silver bismuth tungstate (C2/m), neutral W vacancy (4-fold site), 24 atoms per supercell, pure elements as reference by r2SCAN (remark: doubtful: the cell isn't fully relaxed) -> E_form 15.14 eV
Cr2K2O8Pb (R-3m), neutral native Pb interstitial, 26 atoms per supercell, pure elements as reference by HSE06 (remark: doubtful: it includes the strain energy of another functional's geometry) -> E_form 4.98 eV
PTeY2 (R-3m), neutral native Y interstitial, 28 atoms per supercell, pure elements as reference by GAM (remark: doubtful: it includes the strain energy of another functional's geometry) -> E_form 4.96 eV
Tl2ZnSiTe4 (I-42m), neutral Te vacancy, 32-atom cell, from the pure elements by WC (remark: doubtful: it includes the strain energy of another functional's geometry) -> E_form 1.61 eV
AuCo4Zr (F-43m), neutral Co on the Au site, 24 atoms per supercell, pure elements as reference by PBEsol -> E_form 0.70 eV
Co2ZnZr (P4/mmm), neutral Zr on the Zn site, 32 atoms per supercell, pure elements as reference by r2SCAN -> E_form 0.31 eV
Al8LaMn4 (I4/mmm), neutral native La interstitial, 26 atoms per supercell, pure elements as reference by r2SCAN (remark: not the ground state; doubtful) -> E_form 5.53 eV
HfZrTi4N6 (P3m1), neutral Zr vacancy, 48-atom cell, from the pure elements by PBEsol -> E_form 3.10 eV
Br5Cs2Tl3 (C2/m), neutral Tl vacancy (6-fold site), 30 atoms per supercell, pure elements as reference by PBEsol -> E_form 1.90 eV
ordered In0.75Al0.25P0.75Sb0.25 (Pm), neutral Al on the Sb site, 32 atoms per supercell, pure elements as reference by MACE-MPA-0 (machine-learned potential) -> E_form 1.12 eV
Pd6Ga8Al (R-3), neutral Ga vacancy (6-fold site), 30-atom cell, from the pure elements by PBEsol -> E_form 1.41 eV
Sc10In3Te3 (P-62m), neutral Sc-on-In antisite, 32-atom cell, from the pure elements by r2SCAN -> E_form 2.38 eV
Al4AsGa4N7 (Cm), neutral N vacancy (site 2 of 7), 32 atoms per supercell, pure elements as reference by PBEsol -> E_form 2.99 eV
TiHfCN (P4/mmm), neutral Ti vacancy, 32-atom cell, from the pure elements by PBEsol (remark: doubtful: the cell's symmetry or starting geometry may have kept it from a lower structure) -> E_form 5.93 eV
H6LiNa2Rh (P-3m1), neutral Li on the Na site, 60 atoms per supercell, pure elements as reference by SevenNet-l3i5+D3(BJ) (machine-learned potential) -> E_form -0.05 eV
Al3Mn4Ti2 (P-3m1), neutral Ti on the Al site (next to 8 Mn and 6 Ti), 36 atoms per supercell, pure elements as reference by BEEF-vdW (remark: doubtful: it includes the strain energy of another functional's geometry) -> E_form 0.50 eV
ordered In0.5GaAl0.5S3 (C2/c), neutral native In interstitial, 40 atoms per supercell, pure elements as reference by HSE06 (remark: doubtful: it includes the strain energy of another functional's geometry) -> E_form 2.74 eV
Cr2NRh (P-6m2), neutral N vacancy, 36 atoms per supercell, pure elements as reference by SOGGA (remark: doubtful: it includes the strain energy of another functional's geometry) -> E_form 3.23 eV
TiNbGa6 (P4/mmm), neutral Nb vacancy, 32-atom cell, from the pure elements by TM (remark: doubtful: it includes the strain energy of another functional's geometry) -> E_form 2.12 eV
Pd2Sc3 (R-3), neutral Pd vacancy, Sc-rich case, periodic cell with 30 atoms by r2SCAN+D3(BJ)-ATM+SOC (remark: doubtful: it includes the strain energy of another functional's geometry) -> E_form 0.57 eV
ordered Hg0.75Zn0.25S (P-43m), neutral S vacancy, 32 atoms per supercell, pure elements as reference by r2SCAN -> E_form 1.60 eV
ordered Cd0.5Zn0.5O (Cm), neutral Cd vacancy (site 2 of 4), 32 atoms per supercell, pure elements as reference by r2SCAN+D3(BJ)-ATM (remark: doubtful: it includes the strain energy of another functional's geometry) -> E_form 5.24 eV
Sn2Si6C5Ge3 (Pm), neutral Ge-on-Sn antisite (next to 3 C and 1 Ge), 32-atom cell, from the pure elements by r2SCAN -> E_form -0.40 eV
Au3Pt12V (P4/mmm), neutral interstitial O, 32 atoms per supercell, pure elements as reference by r2SCAN -> E_form 3.03 eV
Ge4N3Sc10 (I4/mmm), neutral N vacancy (site 1 of 2), 34 atoms per supercell, pure elements as reference by PBEsol -> E_form 4.73 eV
Hf5N6Zr (R32), neutral Zr vacancy, 48 atoms per supercell, pure elements as reference by vdW-DF2 (remark: doubtful: it includes the strain energy of another functional's geometry) -> E_form 2.05 eV
Sc5Se4 (I4/m), neutral Sc vacancy (5-fold site), Sc-rich case, periodic cell with 27 atoms by PET-OMat-S (machine-learned potential) -> E_form 0.68 eV
ordered Mg0.5Zn0.5S0.75Te0.25 (P3m1), neutral native Zn interstitial, 32 atoms per supercell, pure elements as reference by PBEsol -> E_form 1.89 eV
AsRhTi (P31m), neutral Rh vacancy, 27 atoms per supercell, pure elements as reference by vdW-DF-cx (remark: doubtful: it includes the strain energy of another functional's geometry) -> E_form 1.31 eV
D03 triiron aluminide, neutral interstitial H, Al-rich case, periodic cell with 32 atoms by r2SCAN+rVV10 (remark: doubtful: it includes the strain energy of another functional's geometry) -> E_form 0.39 eV
Mg2Rh2Si (P4/mbm), neutral C interstitial, 40-atom cell, from the pure elements by r2SCAN -> E_form 1.63 eV
AgF6Hg (P-1), neutral F vacancy (site 2 of 3), 32 atoms per supercell, pure elements as reference by PBEsol -> E_form 1.05 eV